Formula & Space group & Method & Result \\
\hline
tetragonal AlPt2Li & I4/mmm & DFT-r2SCAN & bare Drude plasma energy 7.31 eV; lowest principal unscreened plasma frequency 6.41 eV; lowest-energy plasmon 21.00 eV; localised surface plasmon Q factor (−ε1/ε2) for 633 nm light 0.57; solar absorptance at zero transmittance 32 %; T_lum (film thickness 10 nm) 27 % \\
tetragonal ZnNi4Y2P3 & P-4m2 & DFT-r2SCAN & bare Drude plasma energy 4.20 eV; lowest principal unscreened plasma frequency 3.61 eV; lowest-energy plasmon 18.01 eV; solar absorptance at zero transmittance 47 %; T_lum (film thickness 10 nm) 36 %; spectral extent of optical hyperbolicity 0.00 eV \\